DFT results

| compound | space group | method | cell volume per atom [Å³/atom] |
|---|---|---|---|
| tetragonal Al5 Co2 Ni1 | I4mm | PBEsol | 12.4 |
| monoclinic Al6 As2 N1 P3 | Pm | PBEsol | 19.2 |
| monoclinic Ba2 Hf2 O8 Zr1 | C2/m | PBEsol | 16.1 |
| monoclinic F1 Hf1 S2 Tl1 | P2$_1$/m | PBEsol | 23.0 |